Compound; System; Functional; Remark; log₁₀ of the pseudo-first-order rate constant per bond in s⁻¹, in equilibrium with gas at 1 bar and 400 °C; log₁₀ of the pseudo-first-order rate constant per bond in s⁻¹, in equilibrium with gas at 1 bar and 900 °C
hydrogenated a-Si containing 10 atomic percent hydrogen (represented by H12Si108); reaction Si-H + HCl → Si-Cl + H2 of one molecule with one Si-H bond, at one 1.5 Å bond picked as typical, with the attacked Si bonded to H at 1.50, Si at 2.38, Si at 2.39 and Si at 2.41 Å, and the leaving H to 1 Si; transition-state theory on r2SCAN+rVV10; "not checked against measurements; a learned potential made the glass; some cells of the glass have a lower form; no tunnelling or back reaction"; -3.8; 0.4